{"compound": "YbIrSb (ytterbium iridium antimonide)", "space_group": "Pnma", "method": "r2SCAN", "ρ_calc [g/cm^3]": 12.82, "decomposition energy ΔEd (compound minus competing phases) [meV atom⁻¹]": -19, "cohesive energy (E_coh) [eV per atom]": 4.77, "total density of states (TDOS) at EF [per eV per atom]": 1.47}